Calculated properties

Calculations on SrPtAl2 (space group R3m) with HSE06 yield a N(E) within ~0.2 eV of E_F of 0.436 states/eV per atom and a mean carrier speed at the Fermi energy of 6.108 10⁵ m/s. Calculations on TiMoNiAl (space group F-43m, no. 216) with PBEsol yield a N(E) within ~0.2 eV of E_F of 1.190 states/eV per atom, a mean carrier speed at the Fermi energy of 2.222 10⁵ m/s, a modulus of rigidity (Hill average) of 60.97 GPa, a VRH Young's modulus of 163.9 GPa, a C11 of 249.7 GPa and a C12 of 137.5 GPa. Calculations on Ni3Sn (space group Pm-3m, no. 221) (cell parameters taken from Ni3Ga) with LDA yield a N(E) within ~0.2 eV of E_F of 0.588 states/eV per atom, a mean carrier speed at the Fermi energy of 1.650 10⁵ m/s and a largest local spin magnetic moment μ_spin of 0.000 μ_B. Calculations on MgRh3B (space group P63/mmc, no. 194) with PBEsol yield a N(E) within ~0.2 eV of E_F of 0.797 states/eV per atom, a modulus of rigidity (Hill average) of 65.88 GPa, a VRH Young's modulus of 176.8 GPa, a C11 of 317.1 GPa, a C12 of 156.8 GPa and a C13 of 127.4 GPa. With r2SCAN+SOC, we obtain for SrAgAuGe2 (space group I-4m2, no. 119) a N(E) within ~0.2 eV of E_F of 0.298 states/eV per atom. With LDA, we obtain for Ti (space group P6/mmm) (+2.4% uniaxial strain along [1-100]) (remark: doubtful: the average over energy may be far from the value at the Fermi level itself, and can even change the other way) a N(E) within ~0.2 eV of E_F of 1.005 states/eV per atom. Calculations on Rh5Ni (space group P4/mmm) (-2% uniaxial strain along [001]) with r2SCAN yield a N(E) within ~0.2 eV of E_F of 1.302 states/eV per atom, an energy relative to the unstrained structure of 4.128 meV/atom and an axial stress under uniaxial loading (tensile positive) of -5.178 GPa. With HISS, we obtain for Ta3Ir4Cu (space group Pmmm, no. 47) a N(E) within ~0.2 eV of E_F of 0.509 states/eV per atom, a modulus of rigidity (Hill average) of 100.7 GPa, a VRH Young's modulus of 271.9 GPa, a Voigt-Reuss-Hill Poisson ratio ν_VRH of 0.350, a polycrystalline P-wave velocity of 4.785 km s⁻¹ and a transverse wave speed c_T in a polycrystalline solid of 2.299 km s⁻¹. With HSE06, we obtain for ScZr4Cd (space group Cmmm) (on the lattice of ScZr4In) a N(E) within ~0.2 eV of E_F of 0.696 states/eV per atom. With SCAN, we obtain for ZrMoN (space group P4/nmm, no. 129) (uniaxial strain ∥ [110]: +1%, transverse dimensions constant) a N(E) within ~0.2 eV of E_F of 0.395 states/eV per atom. With BEEF-vdW, we obtain for WTaTiC3 (space group P-6, no. 174) a N(E) within ~0.2 eV of E_F of 0.961 states/eV per atom. With mBEEF, we obtain for LaAu (space group Cmcm, no. 63) (cell parameters taken from LaNi) a N(E) within ~0.2 eV of E_F of 0.586 states/eV per atom and a mean carrier speed at the Fermi energy of 5.292 10⁵ m/s. With r2SCAN, we obtain for MoAl (space group Cmmm) (on the lattice of NbAl) a N(E) within ~0.2 eV of E_F of 0.784 states/eV per atom and a mean carrier speed at the Fermi energy of 5.769 10⁵ m/s. Calculations on YbPdCu4 (space group F-43m, no. 216) with HSE06 (remark: doubtful) yield a N(E) within ~0.2 eV of E_F of 0.220 states/eV per atom. Calculations on Zr3Cu2 (space group I4/mmm, no. 139) (external pressure of 4 GPa) with SOGGA11 yield a N(E) within ~0.2 eV of E_F of 0.811 states/eV per atom. Calculations on Zr3Ni (space group P4/mmm) with r2SCAN yield a N(E) within ~0.2 eV of E_F of 0.806 states/eV per atom, a mean carrier speed at the Fermi energy of 3.336 10⁵ m/s, a Drude plasma energy ħω_p averaged over directions of 4.067 eV, a basal-plane Drude plasma energy ħω_p of 4.134 eV, an intraband plasma energy for polarisation parallel to the c axis of 3.932 eV and a directionally averaged resistivity–mean free path product of 12.48 10⁻¹⁶ Ω m². Calculations on Y2Pt3Cu (space group R-3m, no. 166) with PBEsol yield a N(E) within ~0.2 eV of E_F of 0.517 states/eV per atom, a modulus of rigidity (Hill average) of 74.78 GPa, a VRH Young's modulus of 194.7 GPa, a C11 of 293.0 GPa, a C12 of 108.0 GPa and a C13 of 96.77 GPa. Calculations on MoNi3 (space group P63/mmc, no. 194) with PBEsol yield a N(E) within ~0.2 eV of E_F of 1.036 states/eV per atom, a modulus of rigidity (Hill average) of 102.6 GPa, a VRH Young's modulus of 271.4 GPa, a C11 of 414.7 GPa, a C12 of 209.5 GPa and a C13 of 148.4 GPa. Calculations on CsRbAuF6 (space group Cm, no. 8) (biaxially strained by +3% in the (010) plane) with OFR2 (remark: doubtful: the average over energy may be far from the value at the Fermi level itself, and can even change the other way) yield a N(E) within ~0.2 eV of E_F of 0.599 states/eV per atom. Calculations on CaY2Pt3 (space group P4/mmm, no. 123) (cell parameters taken from CaSc2Pt3) with SCAN yield a N(E) within ~0.2 eV of E_F of 0.408 states/eV per atom. With r2SCAN, we obtain for Hf5GaN4 (space group I4/m, no. 87) (external pressure of 6 GPa) a N(E) within ~0.2 eV of E_F of 0.286 states/eV per atom. Calculations on LaTiN2 (space group P4/mmm, no. 123) with HSEsol+SOC yield a N(E) within ~0.2 eV of E_F of 0.207 states/eV per atom and a mean carrier speed at the Fermi energy of 4.916 10⁵ m/s. With r2SCAN, we obtain for TaV5Rh2 (space group P-4m2, no. 115) a N(E) within ~0.2 eV of E_F of 0.705 states/eV per atom. Calculations on Ta2V3 (space group Fmmm, no. 69) (external pressure of 8 GPa) with rev-vdW-DF2 yield a N(E) within ~0.2 eV of E_F of 1.322 states/eV per atom. With PBEsol, we obtain for B2 PdLi a N(E) within ~0.2 eV of E_F of 0.357 states/eV per atom, a mean carrier speed at the Fermi energy of 7.376 10⁵ m/s, a Drude plasma energy ħω_p averaged over directions of 7.156 eV and a directionally averaged resistivity–mean free path product of 8.872 10⁻¹⁶ Ω m². Calculations on Ti2Al (space group I4/mcm, no. 140) with rev-vdW-DF2 yield a N(E) within ~0.2 eV of E_F of 1.230 states/eV per atom. Calculations on InAl3N2As2 (space group P3m1, no. 156) (external pressure of 10 GPa) with rev-vdW-DF2 yield a N(E) within ~0.2 eV of E_F of 0.087 states/eV per atom. With LDA, we obtain for VMnAl (space group I4mm, no. 107) a N(E) within ~0.2 eV of E_F of 0.952 states/eV per atom and a mean carrier speed at the Fermi energy of 2.196 10⁵ m/s. Calculations on Pb2CdSnTe4 (space group P4mm, no. 99) (biaxially strained by -2.4% in the (110) plane) with LDA yield a N(E) within ~0.2 eV of E_F of 0.132 states/eV per atom. With r2SCAN+rVV10, we obtain for TaNbRu4Pt2 (space group I4/mmm, no. 139) a N(E) within ~0.2 eV of E_F of 0.722 states/eV per atom. With PBEsol+D3(BJ), we obtain for BiPTe (space group C2/m, no. 12) (external pressure of 1 GPa) a N(E) within ~0.2 eV of E_F of 0.506 states/eV per atom. Calculations on CoMn3Ni4 (space group P4/mmm) (+2.4% uniaxial strain along [110]) with PBEsol (remark: not the ground state) yield a N(E) within ~0.2 eV of E_F of 1.332 states/eV per atom, a spin polarization ratio near the Fermi energy of 12.31 %, a largest local spin magnetic moment μ_spin of 1.783 μ_B, an energy relative to the unstrained structure of 3.445 meV/atom and an axial stress under uniaxial loading (tensile positive) of 4.361 GPa.